formula & symmetry & functional & mean atomic volume [Å3/atom] \\
\hline
HfZr$_{2}$TiN$_{4}$ & No. 187 & r2SCAN+SOC & 11 \\